DFT results

Formula, Space group, System, Theory, Remark, Result
Cu_i (within the layer) in free-standing single-layer InSe, -, -, DFT-HSE06, "a shallow level, mostly set by the cell's size; depends on the cell's size; the same atoms are lower as another defect; such values missed their lab check", transition level above valence band (+1/0) 1.87 eV; transition level below conduction band (+1/0) 0.40 eV; transition level relative to the vacuum level (+1/0) -4.57 eV
Ruddlesden-Popper Ca4Ti3O10, -, "stress-free, space group P21/c", r2SCAN+rVV10, not checked against measurements; the Ruddlesden-Popper cell can't hold tilts that may lower it, mean bond length of Ca 2.434 Å; shortest bond of Ca 2.272 Å; effective coordination number of Ca 6.9; largest displacement of Ca from its ideal site 0.23 Å; mean bond length of Ti 1.951 Å; shortest bond of Ti 1.924 Å
low-density non-crystalline InGaZnO4 (mass density 5.53 g/cm³), -, "O atom (bonded to 1 Ga and 3 Zn; 3.72 Å from the defect) at an O vacancy holding two H (charge +2; as one H on metal and a hydroxyl; the missing O was bonded to 1 In and 2 Ga; nearest metals Ga at 1.7 Å, In at 2.2 Å, Ga at 2.5 Å, Zn at 3.0 Å and Ga at 3.5 Å)", DFT-r2SCAN, "not checked against measurements; a learned potential made the glass; without the cell's charged background, about 0.2 eV higher per unit of positive charge; with the core hole its sign may differ", initial-state O 1s binding-energy shift (relative to its element's mean in the defect-free film) 1.11 eV; initial-state O 1s binding-energy shift (relative to the same atom without the defect) -0.06 eV
"vacancy-compensated Sb-doped ZrO2 (monoclinic, P21/c) with 6.25% Sb on cation sites and 1.56% vacancies on O sites", -, "zero stress, one Zr30Sb2O63 special quasirandom structure (SQS)", DFT (LDA), -, mean static permittivity (at fixed strain) 20.7; lowest principal static permittivity (at fixed strain) 17.5; middle principal static permittivity (at fixed strain) 21.6; highest principal static permittivity (at fixed strain) 23.0
a single Ir adatom on Ir(111) with Pd in a quarter of its top layer, -, -, transition-state theory on PBEsol with r2SCAN+rVV10's prefactor, "not checked against measurements; the added element's arrangement is assumed; the prefactor is assumed, and may be tenfold off", rate per path of exchange with a surface atom (25 °C) 2.6e-16 s⁻¹; rate per path of exchange with a surface atom (100 °C) 1.1e-10 s⁻¹; rate per path of exchange with a surface atom (250 °C) 0.00031 s⁻¹; rate per path of exchange with a surface atom (400 °C) 1.1 s⁻¹
zinc-blende InAs, F-43m, "Ge on As's site, charge -1, no free-carrier scattering, 1e20 defects/cm³", HSE06 (partly with r2SCAN force constants) + T-matrix and Boltzmann transport, the same calculation in r2SCAN missed its lab check on dopants that give free carriers; the defect's scattering is probably a little low; the change in the bonds probably reaches beyond the atoms calculated, lattice thermal conductivity at 300 K (free paths limited by boundaries to 20 nm) 3.30 W/(m K); lattice thermal conductivity at 300 K (free paths limited by boundaries to 100 nm) 7.47 W/(m K); lattice thermal conductivity at 300 K (free paths limited by boundaries to 1000 nm) 16.0 W/(m K)
"amorphous mixed oxide of indium, gallium and zinc in the atomic proportions 2:1:3", -, "O vacancy (charge +1; the missing O was bonded to 2 In, 1 Ga and 1 Zn; nearest metals Ga at 1.8 Å, In at 2.3 Å, In at 2.4 Å, Zn at 2.5 Å and Ga at 3.2 Å)", DFT-HSE06, not checked against measurements; a learned potential made the glass; it may ionize in a larger cell, energy relative to the mean of the two neighbouring charge states (positive if this form is never stable) 0.91 eV
fcc Cu Σ13 (510)[001] symmetric tilt grain boundary containing O, -, areal solute density 1/0.98 nm⁻², RPBE, only its sign in r2SCAN was checked against measurements, Rice-Wang change in the work of separation per solute atom (negative if embrittling) (solute at its most stable site on either fracture surface) -0.94 eV
nitrogen vacancy (V_N) in the vicinity of the Si4O5N2/Si(001) interface, -, "1.7 Å into a-Si4O5N2 from interface 1, 3 Si neighbors (EF = E_VBM of Si, μ set by N2 molecules)", HISS, one site in one model; not checked against measurements, formation energy (charge +1) 3.81 eV
α-cristobalite SiO2(101) with 4.9 single silanols per nm², -, "surface O atom (bonded to H and Si, and to Al of the adsorbate; 0.1 Å above the adsorbate-free surface's top heavy atom) beside intact adsorbed Al(NMe2)3, coverage 0.61 per nm²", r2SCAN ΔSCF on r2SCAN+rVV10 geometries, "its lab check passed, but had no case like this; at best metastable, as a reacted form is lower", "core-level O 1s binding energy (from the vacuum level of the adsorbate-free surface, calibrated to one measured line) 539.97 eV; core-level O 1s binding-energy shift (relative to the substrate's own line) 2.00 eV; initial-state part of the O 1s shift (relative to the substrate's own line) 1.85 eV; final-state (screening) part of the O 1s shift (relative to the substrate's own line) 0.15 eV"
"BN on Si-terminated RhSi(011) in the MnP structure, indexed with b < a < c", -, -, r2SCAN+rVV10//rev-vdW-DF2, the same calculation in rev-vdW-DF2 missed its lab check, "formation energy (against BH3(g), NH3(g) and H2(g)) -0.27 eV"
[CrF3(H2O)3] + F⁻ = [CrF4(H2O)2]⁻ + H2O in water, -, -, r2SCAN-D4/SMD//B3LYP-D4 with 12 explicit outer waters, the same calculation in ωB97M-V/SMD missed its lab check; the method's mean absolute error on like measurements is 1.9 log units, log10 of the binding constant at 25 °C 1.3
Y3Ni6Al2, Im-3m, r²SCAN geometry, r2SCAN + Boltzmann transport with a constant mean free path, this method missed its lab check; the mean Hall coefficient's sign depends on the scattering that is assumed, ordinary weak-field Hall coefficient at 295 K (negative if electron-like) 5.61 ×10⁻¹⁰ m³/C
fluorine adatom on a clean aluminum (111) surface, -, surface coverage 0.91 /nm², rev-vdW-DF2, the same calculation in r2SCAN+rVV10 missed its lab check, adsorption energy (negative if bound) -5.35 eV; adsorption energy (against half a free F2 molecule) -4.17 eV
TiSi2, Fddd, "free-standing 1.07 nm thick (001) film, axes a, b, c in increasing length, film of 5 atomic layers with an ordered F adsorbate layer of 5.1 atoms per nm² on top, conduction along [100] at 300 K", RPBE on rescaled r2SCAN geometries, not checked against measurements; for the clean film: functionals differ widely on its moments, ratio to the clean film's ballistic conductance (along the same crystal direction) 0.836
CH3C(CH2)(CH3)NH2* dissociation to CH3C(CH)(CH3)NH2* + H* at the (0001) surface of ruthenium, -, -, rev-vdW-DF2, not checked against measurements, reaction energy (each species adsorbed separately) -0.33 eV
alpha-GeTe, R3m, interstitial Cl, r2SCAN+rVV10, the guest may have taken a host atom's site, "distance from the Cl atom to its nearest neighbour, Ge (charge -1) 2.33 Å"
gas-phase reaction SiCl(NH2)3 → SiCl(NH2)2 + NH2, -, -, a collision-limit estimate on CCSD(T)//PBE0-D3(BJ), not checked against measurements, log10 of an upper bound on the high-pressure rate constant in s⁻¹ (200 °C) -32.4; log10 of an upper bound on the high-pressure rate constant in s⁻¹ (300 °C) -23.4; log10 of an upper bound on the high-pressure rate constant in s⁻¹ (400 °C) -17.2
a regular Si-O bond near the interface of amorphous SiO2 on amorphous InGaZnO4, -, "0.1 Å into the amorphous InGaZnO4 from interface 2, total charge 0, reaction: Si-O + H2 → Si-H + H-O", DFT-HSE06, one path at one site in one model; an end point may not be fully relaxed; the path dips below its end; the products have a lower arrangement; not checked against measurements, energy of the final state relative to the neutral site alone and H2 in the gas 1.60 eV
SiO2 on Si(001), -, "Si dangling bond (backed by three Si, a model of the Pb1 centre) near the interface, 0.6 Å into the Si from interface 2, total charge 0, reaction: Si• + H2 → Si-H + H", r2SCAN + harmonic transition-state theory, one path at one site in one model; only H's modes are counted; no tunnelling; the same calculation in HSE06 missed its lab check, "kinetic isotope effect on the forward rate, hydrogen over deuterium (at 125 °C) 4.6; kinetic isotope effect on the forward rate, hydrogen over deuterium (at 400 °C) 2.8"
OH-terminated anatase TiO2(001) with 4.7 terminal OH groups per nm², -, "reaction O-Ti(OiPr)3* + H2O → O-Ti(OH)(OiPr)2* + iPrOH (co-reactant's ligand exchange; following O-H* + Ti(OiPr)4 → O-Ti(OiPr)3* + iPrOH; the grafted Ti is bonded to one O and one OH of the surface), lateral cell area of 1.28 nm²", r2SCAN+rVV10, -, zero-point correction to the adsorption energy before reaction 0.11 eV
"hcp-Ru/rock-salt-TaN/hcp-Ru stack with (0001) electrodes and an 7-atomic-layer, Ta-terminated TaN(111) barrier", -, "stack listed bottom to top, 4:3:4 surface unit cells, maximum strain 0.3%, twist between close-packed rows of successive crystals 30° then 30°", DFT-r2SCAN, an idealized interface, interlayer spacing (between the TaN and the upper Ru) 2.21 Å; shortest N-Ru distance (between the TaN and the upper Ru) 3.63 Å; shortest Ta-Ru distance (between the TaN and the upper Ru) 2.45 Å
F on O's site in amorphous In-Zn oxide (In:Zn = 1:1), -, "at an O site originally bonded to Zn at 1.87 Å, Zn at 1.95 Å, In at 2.03 Å", DFT-r2SCAN, a learned potential made the glass; not checked against measurements; one site in one model, "reaction energy of filling the O vacancy (negative if favourable) (from ½F2, charge 0 when empty and +1 when filled, Fermi level at the conduction band minimum) -4.23 eV; reaction energy of filling the O vacancy (negative if favourable) (from ½F2, charge +2 when empty and +1 when filled, Fermi level at the conduction band minimum) -3.94 eV"
one carbon atom incorporated on the silicon sublattice of ScSi at 0.4 Å below the scandium-terminated (010) face, -, axes c < a < b, RPBE on rescaled rev-vdW-DF2 geometries, "the same calculation in rev-vdW-DF2 missed its lab check on pure metals; reference state: run without spin, though it may be magnetic", "segregation energy (from the like site 5.4 Å deep, negative if this site is favored) -0.01 eV"